crystal; symmetry; system; method; remark; result
AuRu2La5; No. 69; Ni_Ru center, 1 in 8; OFR2; doubtful: it includes the strain energy of another functional's geometry; ΔE_sub 0.23 eV
PdTiTe4; No. 164; Pt_Pd center, 1 in 4; r²SCAN+rVV10; -; N(E) within ~0.4 eV of E_F 0.562 states/eV per atom